amorphous InGaZnO4, Zn atom (neighbours O at 2.00, 2.01, 2.03, 2.03 and 2.17 Å; nearest metal In at 3.04 Å; 2.41 Å from the defect) at interstitial H (charge +1; as a hydroxyl; nearest metals Zn at 2.3 Å, Zn at 2.4 Å, Zn at 2.5 Å, In at 2.5 Å and In at 2.7 Å); HSE06 on r²SCAN geometries (remark: such values missed their lab check; a learned potential made the glass); ⁶⁷Zn C_Q: 11.1 MHz; η (EFG): 0.88